| compound | space group | theory | result |
|---|---|---|---|
| (2,2'-bipyridine)tetrachloroplatinum(IV) | #2 | r2SCAN+rVV10 | electron DOS effective mass 2.0 mₑ; electron effective density of states (Nc) at 300 K 6.9e+19 per cm³; energy difference between the first and second conduction bands 0.44 eV; m<sub>dh</sub>* 19 mₑ; effective valence band density of states (300 K) 2e+21 per cm³; ΔE(VB1–VB2) 0.32 eV |
| tin disulfide | #166 | r2SCAN+rVV10 | electron DOS effective mass 1.8 mₑ; electron effective density of states (Nc) at 300 K 6.2e+19 per cm³; energy difference between the first and second conduction bands 0.00 eV; valence-band hole effective mass 1.3 mₑ; m<sub>dh</sub>* 6.2 mₑ; effective valence band density of states (300 K) 3.9e+20 per cm³ |
| CeBaLiO<sub>3</sub> | #63 | r2SCAN+U | electron DOS effective mass 0.64 mₑ; electron effective density of states (Nc) at 300 K 1.3e+19 per cm³; separation between the lowest conduction band and the next one of the same spin 0.75 eV; m<sub>dh</sub>* 28 mₑ; effective valence band density of states (300 K) 3.8e+21 per cm³; energy offset ΔE to the next same-spin valence band 0.00 eV |
| Cs2PaI4Br2 | C2/m | r2SCAN+rVV10 | electron DOS effective mass 13 mₑ; electron effective density of states (Nc) at 300 K 1.2e+21 per cm³; separation between the lowest conduction band and the next one of the same spin 0.00 eV; m<sub>dh</sub>* 21 mₑ; effective valence band density of states (300 K) 2.5e+21 per cm³; energy offset ΔE to the next same-spin valence band 1.63 eV |
| Cs<sub>2</sub>GeW<sub>3</sub>O<sub>12</sub> | #5 | r2SCAN | electron DOS effective mass 7.1 mₑ; electron effective density of states (Nc) at 300 K 4.7e+20 per cm³; energy difference between the first and second conduction bands 0.48 eV; valence-band hole effective mass 2.5 mₑ; m<sub>dh</sub>* 3.4 mₑ; effective valence band density of states (300 K) 1.6e+20 per cm³ |
| AlSc<sub>2</sub>YS<sub>6</sub> | #146 | r2SCAN | electron DOS effective mass 3.9 mₑ; electron effective density of states (Nc) at 300 K 1.9e+20 per cm³; energy difference between the first and second conduction bands 0.19 eV; valence-band hole effective mass 0.89 mₑ; m<sub>dh</sub>* 0.99 mₑ; effective valence band density of states (300 K) 2.5e+19 per cm³ |
| Ba2GaNbO6 | R-3m | r2SCAN | electron DOS effective mass 1.9 mₑ; electron effective density of states (Nc) at 300 K 6.8e+19 per cm³; energy difference between the first and second conduction bands 0.19 eV; valence-band hole effective mass 3.4 mₑ; m<sub>dh</sub>* 2.9 mₑ; effective valence band density of states (300 K) 1.3e+20 per cm³ |
| AgGa5Se8 | C2 | r2SCAN | electron DOS effective mass 0.18 mₑ; electron effective density of states (Nc) at 300 K 1.9e+18 per cm³; energy difference between the first and second conduction bands 1.04 eV; valence-band hole effective mass 0.93 mₑ; m<sub>dh</sub>* 1.0 mₑ; effective valence band density of states (300 K) 2.7e+19 per cm³ |